Computed values

Compound  Symmetry  Functional  Remark  Result
La₂O₆S  C2/c  PBE+D3  -  average volume per atom 13.7 Å³ per atom
CdCl₂  R3̄m  r2SCAN+D4  the highest polar mode's  transverse optical phonon frequency at the Γ point 207 cm⁻¹